| Crystal | Space group | Functional | Remark | Formation energy [eV/atom] |
|---|---|---|---|---|
| PtTiSiGe | Pmn21, No. 31 | PBE | - | -0.55 |
| Ti2VCN2 | P-3m1 | PBE | doubtful | -1.23 |